With r²SCAN with HSE06 band edges, we obtain for O vacancy in KNaSmTaO5 (space group P4/nmm) (site 8j at 0.02 0.02 0.67) (remark: further charges may be stable) a N_unpaired (q = +2) of 0.00, a N_unpaired (q = +1) of 1 and a N_unpaired (q = 0) of 0.00.
With r²SCAN with HSE06 band edges, we obtain for a Ga antisite on the As site in zinc-blende gallium arsenide (remark: further charges may be stable) a N_unpaired (q = 0) of 0.00, a N_unpaired (q = -1) of 1 and a N_unpaired (q = -2) of 0.00.
Calculations on interstitial Nb in Li3NbO4 (space group I-43m) with r²SCAN with HSE06 band edges yield a N_unpaired (q = +5) of 0.00, a N_unpaired (q = +4) of 1, a N_unpaired (q = +3) of 0.00, a N_unpaired (q = +2) of 1, a N_unpaired (q = 0) of 1 and a N_unpaired (q = -1) of 0.00.
With r²SCAN with HSE06 band edges, we obtain for K replacing Ba in Ba2MgMoO6 (space group Fm-3m, No. 225) a N_unpaired (q = +1) of 0.00, a N_unpaired (q = 0) of 1 and a N_unpaired (q = -1) of 0.00.